First-principles data

The reaction [C6H6N]* + GaCl3 → Cl* + [C6H6N]GaCl2 at a full inhibitor layer of aniline (bound by aniline + OH* → C6H6N* + H2O; 4.2 per nm²) on amorphous HfO2 with 6.7 OH per nm² (1.19 nm² cell) was studied in rev-vdW-DF2//r²SCAN+rVV10 (remark: not checked against measurements; from a constrained structure, not a true saddle; one patch of a glass that a learned potential made; the top may be a constrained point on the way into the layer), where its energy of the transition state with respect to the separated reactants equals 0.02 eV.

The reaction O-H* + MoO2(acac)2 → O-MoO2(acac)* + Hacac (MoO2(acac)2 = bis(acetylacetonato)dioxomolybdenum) on TiN(111), with a full layer of O in the places of the next N, and H on one O in three (1.62 nm² cell) was studied in RPBE//r²SCAN+rVV10 (remark: r2SCAN+rVV10 missed its lab check on barriers; a structure isn't fully relaxed; other bonds change too; the path was followed in a higher electronic state), where its energy of the transition state with respect to the separated reactants equals 1.81 eV.

The reaction Hf(MeCp)2Me2 → Hf(MeCp)Me2* + MeCp* (Hf(MeCp)2Me2 = dimethylbis(methylcyclopentadienyl)hafnium) at a full inhibitor layer of butanethiol (bound by BuSH → C4H9S* + ½ H2; 5.7 per nm²), less one molecule per cell, on bare Ru(0001) surface (1.57 nm² cell) was studied in r²SCAN+rVV10 (remark: not checked against measurements; from a constrained structure, not a true saddle), where its energy of the transition state with respect to the separated reactants equals 4.84 eV, its activation barrier relative to the adsorbed state equals 5.54 eV and its ΔETS, inhibited minus uninhibited surface, each at its best site equals 7.77 eV.

Within optB88-vdW//r²SCAN+rVV10, the reaction AlCl3 → AlCl2* + Cl* at a full inhibitor layer of aniline (bound by aniline → C6H6N* + ½ H2; 2.7 per nm²), less one molecule per cell, on bare W(110) surface (1.48 nm² cell) (remark: not checked against measurements) is found to have an energy of the transition state with respect to the separated reactants of -2.97 eV, an activation barrier relative to the adsorbed state of 0.13 eV and a ΔE_rxn (separated reactants → adsorbed products) of -3.03 eV.